DFT results

r2SCAN+rVV10 predicts that Cr2GeTe6 (No. 162) (remark: metallic, and in good metals electrons carry most of the heat) has a bulk modulus divided by modulus of rigidity of 2.57, a longitudinal sound velocity of 3.36 km s⁻¹, a transverse acoustic velocity of 1.70 km s⁻¹, a vm of 1.90 km s⁻¹, a Debye temperature of 190 K and a lower limit of lattice thermal conductivity of 0.42 W/mK. r2SCAN+U predicts that FeZnMg6O8 (No. 65) has a bulk modulus divided by modulus of rigidity of 1.81, a longitudinal sound velocity of 8.30 km s⁻¹, a transverse acoustic velocity of 4.68 km s⁻¹, a vm of 5.21 km s⁻¹, a Debye temperature of 732 K and a lower limit of lattice thermal conductivity of 2.2 W/mK.